At the DFT-r2SCAN level, CoNi$_2$Ti (P4/mmm, tetragonal) shows a wavelength (dip in reflectance) of 480 nm and a reflectance (dip in reflectance) of 63 %.